First-principles data

t-HfO$_{2}$:Y (P42/nmc) with 6.25% Y on the cation sublattice and 1.56% charge-compensating V_O on the O sublattice, -2% biaxial strain relative to the polar phase's (111) plane, lowest-energy orientation for this phase, one Hf$_{30}$Y$_{2}$O$_{63}$ SQS cell | r2SCAN+rVV10 (remark: not checked against measurements; the tetragonal cell is distorted, and is tetragonal only on average) | mean electronic dielectric constant: 4.64
α-Al$_{2}$O$_{3}$ [R-3c], Cd$_{Al}$ defect, total magnetic moment 1 μB for q = 0 and 0 μB for q = -1 | HSE06 | (0/-1) defect level above the top of the valence band: 1.30 eV | (0/-1) defect level below the bottom of the conduction band: 6.82 eV
gas-phase negative ion formation via e⁻ + ZrBr$_{2}$ → ZrBr⁻ + Br | ωB97M-V//ωB97X-D3(BJ) (remark: not checked against measurements) | 0 K thermochemical limit for the reaction: 3.43 eV
the aqueous cleavage of the Si-Si bond of SiH-Si across the dimer of a nine-atom cage cut from Si(100) and capped with H (a cluster model of silicon) by HF, 3 further explicit waters, etchant at 1 mol/L, direct path with no adduct | ωB97M-V/SMD//B3LYP-D4 (remark: this method missed its lab check; rough, as its top isn't a saddle) | ΔG‡ component at 25 °C from the electronic energy in vacuum: 100.9 kJ/mol | continuum solvation contribution to the Gibbs energy of activation at 25 °C: -55.3 kJ/mol | ΔZPE term of the free-energy barrier ΔG‡ at 25 °C: 0.6 kJ/mol | thermal enthalpy contribution to ΔG‡ at 25 °C: 2.3 kJ/mol | activation entropy term −TΔS‡ at 25 °C: 46.1 kJ/mol